r2SCAN+D3(BJ) gives trigonal TaWMo2S8 (space group P3m1, trigonal) a density of 6.157 g/cm³, a mean distance to the nearest neighbour of 2.417 Å, a lattice constant a of 3.208 Å, a lattice constant c of 24.61 Å and a mean distance from the Mo site to its 6 nearest neighbours of 2.409 Å.